First-principles data

Crystal, Symmetry, Theory, Result
La2RhAgZn4, Amm2, DFT-r2SCAN, interband part of Im ε(ω) at a photon energy of 3 eV 12; interband part of Im ε(ω) at a photon energy of 5 eV 6.4
Sc5PTe5, C2/m, r2SCAN+rVV10, interband part of Im ε(ω) at a photon energy of 0.5 eV 3.5; interband part of Im ε(ω) at a photon energy of 0.75 eV 4.7; interband part of Im ε(ω) at a photon energy of 1 eV 7.9; interband part of Im ε(ω) at a photon energy of 1.25 eV 5.6; interband part of Im ε(ω) at a photon energy of 1.5 eV 4.7; interband part of Im ε(ω) at a photon energy of 2 eV 6.8
TaPd2Pt, I-4m2, DFT-r2SCAN, interband part of Im ε(ω) at a photon energy of 3 eV 33; interband part of Im ε(ω) at a photon energy of 5 eV 9.7
Ba2Ge3, Imm2, DFT-r2SCAN, interband part of Im ε(ω) at a photon energy of 3 eV 12; interband part of Im ε(ω) at a photon energy of 5 eV 6.7